Computed values

| crystal | space group | theory | calculated electronic band gap [eV] |
|---|---|---|---|
| monoclinic NaY₂GaSe₄ | C2/m | HSE06 | 1.85 |
| Ce2H(NH2)N2 | Pm | HSE06 | 2.63 |